Task: estimate the a search for surface states (r2SCAN) result for BiInO3 in Pna21 (remark: may differ on a face or cut of like energy; a learned potential puts a cut that couldn't be used 0.13 J/m² lower).
Answer: calculated E_g(surface, semilocal) 3.01 eV

Task: estimate the a search for surface states (r2SCAN) result for orthorhombic AgMgGaSe3 in C2221, no. 20 (remark: may differ on a face or cut of like energy).
Answer: calculated E_g(surface, semilocal) 1.44 eV

Q: What does a search for surface states (r2SCAN+rVV10) give for orthorhombic HgZn2Se2S in Cmc21, no. 36 (remark: may differ on a face or cut of like energy)?
A: The calculated E_g(surface, semilocal) is 1.11 eV.

Q: What does a search for surface states (r2SCAN) give for chalcopyrite MgSiAs2 (remark: may differ on a face or cut of like energy)?
A: The calculated E_g(surface, semilocal) is 1.09 eV.